When the etch step (*Si)(*SiF)2SiF + H2O(g) → (*Si)(*SiF)SiF(OH) + *SiHF (H2O breaking the Si-Si chain bond) on Si(110), with one F on each top Si atom (1.25 nm² cell) is calculated with transition-state theory on HSE06-D3(BJ)//r²SCAN+rVV10 with a ωB97M-V cluster correction (remark: r2SCAN+rVV10 missed its lab check on barriers), the log10 of the reaction rate per free site in s⁻¹ from the gas phase at 1 Torr and 25 °C is -43.0, the log10 of the reaction rate per free site in s⁻¹ from the gas phase at 1 Torr and 250 °C is -23.5, the log10 of the reaction rate per free site in s⁻¹ from the gas phase at 1 Torr and 600 °C is -12.9, the log10 of the elementary-step rate constant in s⁻¹ from the adsorbed state at T = 25 °C is -38.8, the log10 of the elementary-step rate constant in s⁻¹ from the adsorbed state at T = 250 °C is -17.0 and the log10 of the elementary-step rate constant in s⁻¹ from the adsorbed state at T = 600 °C is -5.4. When the etch step (*O)2SiF2 + H(g) → (*O)SiF2• + *OH (H• breaking the Si-O back bond, from the O side; once the site has reacted with 1 HF) on amorphous SiO2 with a surface OH density of 4.1 nm⁻² (site with one Si initially coordinated to two F (1.57, 1.58 Å) and two O (1.60, 1.61 Å), cleavage of its 1.61 Å bond, 1.45 nm² surface cell) is calculated with transition-state theory on HSE06-D3(BJ)//r²SCAN+rVV10 with a CCSD(T) cluster correction (remark: this method missed its lab check on barriers; a lower path may exist; one patch of a glass that a learned potential made; one site of one small amorphous model; semilocal DFT tends to lower or remove radicals' barriers; the surface is metastable, as it has a lower form), the log10 of the reaction rate per free site in s⁻¹ from the gas phase at 1 Torr and 25 °C is -25.7, the log10 of the reaction rate per free site in s⁻¹ from the gas phase at 1 Torr and 250 °C is -12.5 and the log10 of the reaction rate per free site in s⁻¹ from the gas phase at 1 Torr and 600 °C is -5.5. When the etch step H2O2(g) → H2O (near the surface, with no covalent bond to it) + O (on its neighbour Si and the site's own Ge), with the surface's Si-Ge (the named bond) parted (the first reaction of H2O2 near the Ge-Si dimer bond of (*Ge)2(*SiH)GeH) on Si0.5Ge0.5(100)-(2×1) with its dimer atoms each bearing one H (surface unit cell of 1.22 nm²) is calculated with transition-state theory on HSE06-D3(BJ)//r²SCAN+rVV10 (remark: r2SCAN+rVV10 missed its lab check on barriers; another bond may react more easily; one random arrangement of the alloy), the log10 of the reaction rate per free site (s⁻¹) from the gas at 1 Torr and 25 °C is -12.5, the log10 of the reaction rate per free site (s⁻¹) from the gas at 1 Torr and 250 °C is -6.1, the log10 of the reaction rate per free site (s⁻¹) from the gas at 1 Torr and 600 °C is -2.4, the log10 k_ads→TS (s⁻¹) at 25 °C, adsorbed state as reactant is -5.7 and the log10 k_ads→TS (s⁻¹) at 250 °C, adsorbed state as reactant is 1.8. We ran transition-state theory on rev-vdW-DF2//r²SCAN+rVV10 on the etch step (*C)3SiF + HF(g) → (*C)2SiF2 + *CH (HF breaking the Si-C back bond) on H-terminated 4H-SiC(0001) (one H per surface Si atom) (0.98 nm² supercell) (remark: r2SCAN+rVV10 missed its lab check on barriers; on the hexagonally stacked one of this polytype's two terraces) and found that its log10 of the reaction rate per free site in s⁻¹ from the gas phase at 1 Torr and 25 °C is -35.4, its log10 of the reaction rate per free site in s⁻¹ from the gas phase at 1 Torr and 250 °C is -19.2, its log10 of the reaction rate per free site in s⁻¹ from the gas phase at 1 Torr and 600 °C is -10.5, its log10 of the elementary-step rate constant in s⁻¹ from the adsorbed state at T = 25 °C is -29.6 and its log10 of the elementary-step rate constant in s⁻¹ from the adsorbed state at T = 250 °C is -12.2.